compound	space group	system	experiment	functional	remark	formation enthalpy [eV/atom]
Ni₃Sn	Pmmn, #59	-	Ni3Sn (LT, P63/mmc): formation enthalpy -93.8 kJ/mol (298 K)	LDA	doubtful: it includes the strain energy of another functional's geometry	-0.24
corundum-type dititanium trioxide	R3̄c, #167	-	formation enthalpy -1521 kJ/mol, or -3.153 eV/atom (trigonal, 298 K)	PBEsol	-	-3.04
ordered W₀.₅Mo₀.₅	Cmmm, #65	-	-	SevenNet-0 (machine-learned potential)	-	-0.04
Au₈GeK₂Sn₃	Fmm2, #42	-	-	PET-OMAD-S (machine-learned potential)	-	-0.20
Ce2SnSiO8	I-4m2	-	-	PBE	-	-2.70
tetragonal hafnium dioxide	-	-	HfO2 (phase not stated): formation enthalpy -271 kcal/mol (298 K)	LAK	doubtful: it includes the strain energy of another functional's geometry	-3.89
ordered Hf₀.₅Ti₀.₅	C2/m, #12	-	-	PBEsol	-	0.04
magnesium monoxide	-	-	formation enthalpy -143.9 kcal/mol, or -3.12 eV/atom (rock salt)	PBE+D3	doubtful: it includes the strain energy of another functional's geometry	-2.79
AgNi₂Te₄	Fd3̄m, #227	-	-	PBEsol	doubtful	-0.11
GaIn₂O₆Sc	R3, #146	-	-	PBE	doubtful: it includes the strain energy of another functional's geometry	-2.05
Ga₂STe₂	Cc, #9	-	-	PBE+D3(BJ)	-	-0.43
Pt₃S₈Sn	P3̄m1, #164	-	-	PBE+D3(BJ)	-	-0.49
HfO₄W	Pmn2₁, #31	-	-	LDA	doubtful: it includes the strain energy of another functional's geometry	-3.00
CLaRe₂Si	Cmcm, #63	-	-	PBE	-	-0.43
ordered Hf₀.₅Zr₀.₅O₂	P2₁/m, #11	-	-	PW91	doubtful: it includes the strain energy of another functional's geometry	-3.56
Ga₂InSb₃	P3m1, #156	-	-	PBEsol	-	-0.08
Bi2S3	R-3m	sheet, 1 layer	-	PBE+D3(BJ)	-	-0.42
BeSnP2	I-42d	-	-	BLYP	doubtful: it includes the strain energy of another functional's geometry	-0.26
HfS₂Se₄Sn₂	Cm, #8	-	-	r²SCAN+D3(BJ)	-	-0.83
Au₂In₃Sn	R3m, #160	-	-	PBE	-	-0.16
Al₂CoRu	P4/mmm, #123	-	-	RPBE	doubtful: it includes the strain energy of another functional's geometry	-0.56
Ge₂OS₅Sn	P1, #1	-	-	PBE	-	-0.40
Al3BN4	-	sheet	-	PET-OMAD-S (machine-learned potential)	-	-0.83
In2SeS	R3m	-	-	r²SCAN+D3(BJ)	doubtful: it includes the strain energy of another functional's geometry	-0.70